{"formula": "otherwise H-passivated Si(110) surface", "case": "reaction SnCl4(g) → SnCl3* + Cl* (dissociative adsorption) at two top atoms that face each other across a trough (bare Si and bare Si), surface supercell of 1.25 nm²", "xc": "r2SCAN+rVV10", "length of the new Sn-Si bond in the product [Å]": 2.63, "length of the new Cl-Si bond in the product [Å]": 2.09}